Calculated properties

r²SCAN+rVV10 gives a ferroelectric o-phase (Pca21) HfO₂ (001) layer between two grounded Hf-terminated HfN (111) contacts (8 cation planes thick, rock-salt HfN strained to fit the film, abrupt single-domain model, polarization counted from cubic fluorite, at the interface that the polarization points away from) (remark: not checked against measurements; the electrode is strained by up to 5.8%) a film–electrode spacing, measured from the outermost cations to the first electrode plane of 2.93 Å, a buckling of the interfacial electrode plane of 0.12 Å, a Bader charge summed over the near half of the electrode, per interface area of 5.89 e/nm², an average Bader charge per O atom in the film's outermost O layer of -1.39 e and a furthest extent of the film's oxygen beyond its last cation layer towards the electrode of 1.62 Å.

r²SCAN+rVV10 gives a shorted capacitor of polar (Pca21) Hf0.5Zr0.5O2 (001) between Ta-ended TaN(111) electrodes (8 cation planes thick, ordered alloy, rock-salt TaN strained to fit the film, abrupt single-domain model, polarization counted from cubic fluorite, with 1/2 N added for each outermost cation at its top interface, polarized away from the top interface, at the interface that the polarization points away from) (remark: not checked against measurements; an electrode reconstructed) a furthest extent of the film's oxygen beyond its last cation layer towards the electrode of 1.67 Å.

DFT-HSE06 predicts that Zn_Al defect near the interface between amorphous Al₂O₃ and the amorphous In₃GaZn₂O₈ beneath it (1.3 Å into the amorphous Al2O3 from interface 1, at a site bonded to 4 O, Fermi level at the VBM of amorphous In3GaZn2O8, against hcp Zn and fcc Al) (remark: one site in one model; includes a wider rearrangement of the stack; a hybrid's energy for a metal is a doubtful reference; not checked against measurements) has a formation energy of the defect with charge q = +1 of 4.55 eV.

binary-encounter-Bethe (BEB) theory on Hartree-Fock orbitals with an ωB97M-V threshold predicts that gaseous NbCl5(NMe3) (name: pentachloro(trimethylamine)niobium) (remark: not checked against measurements) has a total electron impact ionisation cross-section at 12 eV of 0.199 Å², a total electron impact ionisation cross-section at 15 eV of 2.55 Å², a total electron impact ionisation cross-section at 20 eV of 9.18 Å², a total electron impact ionisation cross-section at 30 eV of 18.6 Å², a total electron impact ionisation cross-section at 50 eV of 26.6 Å² and a total electron impact ionisation cross-section at 70 eV of 28.4 Å².

r²SCAN ΔSCF gives F on O's site next to Zr on Y's site in cubic Y2O3 in Ia-3 (charge 0, on the Y site with 6 O at 2.25 to 2.33 Å, atom: F with 3 Y at 2.25 to 2.38 Å and 2 O at 2.80 to 2.86 Å, part of the defect) (remark: such values missed their lab check, which had only other elements) a F 1s BE shift referenced to the fluorine-on-oxygen defect with charge +1 of -1.01 eV, an initial-state F 1s binding-energy shift with respect to the F_O defect with charge +1 of -0.81 eV and a final-state screening term in ΔEB(F 1s) relative to F_O(q = +1) of -0.20 eV.

DFT-HSE06 gives Be on Ga's site next to S on O's site in β-Ga2O3 in C2/m (charge 0, spin 1/2, on the Ga site with 4 O at a mean 1.84 Å and the O site with 3 Ga at a mean 1.91 Å, about Cs symmetry, nucleus: Be with 3 O at 1.61 to 1.62 Å and 1 S at 2.17 Å, part of the defect, 2.17 Å from the atom with the most spin) (remark: this charge is never the stable one) an integrated p spin density inside the atomic PAW sphere of -0.001 electrons.

binary-encounter-Bethe (BEB) theory on Hartree-Fock orbitals with an ωB97M-V threshold gives gaseous Pt(CO)2(PMe3) (name: dicarbonyl(trimethylphosphine)platinum) (remark: not checked against measurements) a maximum total electron-impact ionization cross section of 23.0 Å² and an electron energy at the ionization cross section maximum of 79 eV.

RPBE predicts that boron interfacial diffusion at the coincidence-lattice interface of Rh(111) against N-terminated WC-type TaN(0001) (matched at 16:13 surface cells, rotated by 13.9°, TaN strained by 1.5% and 1.5%) (remark: the same calculation in r2SCAN missed its lab check; an idealized interface) has a Q along [-101] (formation + migration) of 1.54 eV, a Q along [1-21] (formation + migration) of 1.54 eV, a minimum activation energy over directions, referenced to bulk diffusion of -0.50 eV and a Qgb − Qv + E_seg (minimum over directions, E_seg < 0 for segregation) of -0.80 eV.

RPBE on r²SCAN geometries predicts that Ni on Nb's site in NbSi2 in P6222 (remark: not checked against measurements) has a Ni impurity formation energy, referenced to bulk Ni and bulk Nb of 2.25 eV.

HSE06-D3(BJ)//r²SCAN+rVV10 gives the reaction O-V(NEtMe)3* → O-VH(NEtMe)2* + MeN=CHMe (β-hydride elimination; following O-H* + V(NEtMe)4 → O-V(NEtMe)3* + HNEtMe; the grafted V is bonded to one O of the surface) on hydroxylated (101) surface of α-cristobalite SiO₂, 4.9 OH nm⁻², all single silanols (1.63 nm² cell) (remark: not checked against measurements) an activation energy of 1.96 eV, an energy barrier of the reverse surface reaction, from adsorbed products of 0.60 eV and an overall barrier height, largest energy difference between any state and a later, higher one, counting desorption of 2.24 eV.

transition-state theory on r²SCAN+rVV10 predicts that a single Mn adatom on Ir(111) under 3% of biaxial compression (remark: not checked against measurements) has a k_hop per path along the easiest direction (T = 25 °C) of 7e+09 s⁻¹, a k_hop per path along the easiest direction (T = 100 °C) of 2.2e+10 s⁻¹ and a k_hop per path along the easiest direction (T = 250 °C) of 8.4e+10 s⁻¹.

ωB97X-D3(BJ) gives the encounter complex for gas-phase conversion of HfH₃Cl and AlH₃ into HfH₄ and AlH₂Cl by ligand exchange (singlet) an entropy minus the summed entropies of the isolated reactants, all at 1 bar and 298 K of -146.2 J/(mol K), a r(Hf–Al) for the extra bond linking the two reactants of 2.64 Å, a Mayer bond order for the additional inter-reactant Hf-Al bond of 0.54, a r(Hf–H) for the extra bond linking the two reactants of 2.11 Å, a Mayer bond order for the additional inter-reactant Hf-H bond of 0.34 and a r(H–Al) for the extra bond linking the two reactants of 1.67 Å.

rev-vdW-DF2 predicts that an ordered monolayer of the thiol C6H6S (R-SH → RS* + H*, R = phenyl, H* on a surface anion) on bare rutile GeO2(110) (3.74 molecules per nm², 2 per cell) (remark: sensitive to the slab's thickness) has an average number of molecule–surface bonds of 1 per molecule and a mean d(S_mol–Ge_surf) of 2.38 Å.

HISS predicts that interstitial H near the Al₂O₃/Si(001) interface (7.9 Å into the Si from interface 2, the lower (001) face of Si against Al2O3, bonded to 2 Si at charge +1, bonded to 1 Si at charge -1) (remark: one site in one model; a metastable level in HSE06; the same calculation in HSE06 missed its lab check) has a thermodynamic transition level ε(0/-1) relative to the Si valence band maximum of 0.99 eV.

r²SCAN+rVV10 gives initially bare amorphous Al2O3, after replacing 5.4 O per nm² by 2 F each (1.11 nm² cell) (remark: a rebuilt layer, which a real surface needn't reach; one patch of a glass that a learned potential made; the slab may be too thin) a number of back bonds broken in the simulation cell of 3.

ωB97X-D3(BJ) gives WBr₅ + SiH₂Cl₂ → WBr₄Cl + SiH₂BrCl (gas-phase ligand exchange) a ΔS_rxn at 298 K and 1 bar of 8.1 J/(mol K) and a ZPE contribution to the enthalpy of reaction of 0.1 kJ mol⁻¹.